KSe8 [I-4m2]
functional: MS-B86bl
theoretical band gap: 0.00 eV

α-SeO<sub>2</sub>
functional: GW (G0W0@r2SCAN)
theoretical band gap: 5.59 eV

magnesium scandium gallium oxide Mg<sub>3</sub>ScGaO<sub>6</sub> [R3m, no. 160]
functional: GGA-PBEsol
theoretical band gap: 2.72 eV

InAlAsBi [P-4m2, no. 115], on the lattice of InAlAsSb
functional: DFT-LDA
theoretical band gap: 0.00 eV